compound	space group	case	theory	remark	formation energy from the elements [eV/atom]
Hg3S2Se	Cm	-	PET-MAD-S 1.6 (machine-learned potential)	-	-0.23
MgZr3	Pm-3m	-	DFT-PBEsol	-	0.02
monoclinic TiTa₂NbO₈	C2/m	-	AM05	-	-2.83
2H-WSSe	-	two-dimensional crystal, layer count 1	DFT (LDA)	-	-0.76
monoclinic VSnSe₄	C2/m	two-dimensional crystal, layer count 1	r²SCAN+rVV10	doubtful: it includes the strain energy of another functional's geometry	-0.49
orthorhombic NiAg₂Al₅	Pmm2	-	MACE-MPA-0 (machine-learned potential)	-	-0.10
orthorhombic MoSeTe	Pnma	two-dimensional crystal, layer count 1	r²SCAN+D3(BJ)	-	-0.42
monoclinic ordered WS₀.₂₅Se₁.₇₅	Cm	-	rev-vdW-DF2	-	-0.60
orthorhombic ZrMoWN₃	Cmc2₁	-	DFT-r2SCAN	-	-0.81
orthorhombic ordered Hf₀.₅Zr₀.₅N	Pmma	-	DFT-PBEsol	-	-1.93
rhombohedral NaSr₃IrO₆	R-3c	-	DFT (LDA)	doubtful: it includes the strain energy of another functional's geometry	-2.56
In4GaAs5	Imm2	-	DFT-r2SCAN	-	-0.40
trigonal CoCu	P-3m1	-	DFT-PBEsol	-	0.06
monoclinic ordered HgAl₀.₅In₁.₅Se₄	C2	-	DFT-PBEsol	-	-0.49
Y4BiSb3	Pm-3m	-	MACE-MPA-0 (machine-learned potential)	-	-1.10
SnGeSi10	Cm	-	DFT-PBEsol	-	0.06